## LaF3(0001), ligand transfer F* + SiF2Cl2 → Cl* + SiF3Cl, which hands Cl to a top La atom (originally bonded to 9 F), in-plane supercell area: 1.33 nm2
r2SCAN+rVV10 results
remark: other bonds change too
Bader charge of the reacting La atom at the transition state: 2.37 e
Bader charge of the reacting F atom at the transition state: -0.88 e
Bader charge of the reacting Si atom at the transition state: 3.26 e
Bader charge of the reacting Cl atom at the transition state: -0.73 e

## hydroxylated (0001) surface of hexagonal La2O3 with 10.0 OH groups per nm², reaction O-La(iPrCp)2* + H2O → O-La(iPrCp)(OH)* + iPrCpH (co-reactant's ligand exchange; following O-H* + La(iPrCp)3 → O-La(iPrCp)2* + iPrCpH; the grafted La is bonded to one O and two OH of the surface), 1.20 nm² simulation cell
r2SCAN+rVV10 results
Bader charge of the reacting La atom at the transition state: 2.04 e
Bader charge of the reacting O atom at the transition state: -1.22 e
Bader charge of the reacting H atom at the transition state: 0.38 e